First-principles data

Formula & Symmetry & Theory & Remark & ΔE relative to Fdd2 [meV atom⁻¹] \\
\hline
trigonal GeSe$_{2}$ & #164 & PET-OMAD-S (machine-learned potential) & doubtful: it includes the strain energy of another functional's geometry & 58.15 \\